DFT results

r2SCAN with HSE06's shift run on amorphous Ga14Se64Te22 finished: calculated optical band gap (Tauc) = 1.180 eV, refractive index at 1550 nm = 3.013